| crystal | case | method | remark | vertical charge transition level above the Ge VBM (charge -1 → -2) [eV] | E_relax after vertical transition (-1 → -2) [eV] | vertical charge transition level above the Ge VBM (charge -2 → -1) [eV] | E_relax after vertical transition (-2 → -1) [eV] | ΔQ between the relaxed geometries of charge states -1 and -2 [amu^½ Å] |
|---|---|---|---|---|---|---|---|---|
| Si vacancy near the interface of a pseudomorphic Ge layer grown on Si(001) | 0.7 Å into the Si from interface 1, at a site bonded to 2 Ge + 2 Si | HSE06 | one site in one model; one charge is only metastable; a nearby site is lower; a lower state of another sort isn't counted; this method missed its lab check | 0.30 | 0.13 | 0.04 | 0.13 | 2.9 |